Calculated properties

Compound	Symmetry	System	Functional	Remark	Electron work function [eV]	measured
PtZn3	Pmmn	(100) surface, 8.7 Å film	OFR2	-	4.69	-
gallium(III) antimonide(001) slab	P42/mnm, no. 136	6.5 Å film	vdW-DF-cx	doubtful	4.63	GaSb (cubic, F-43m): work function 4.76 eV (300 K)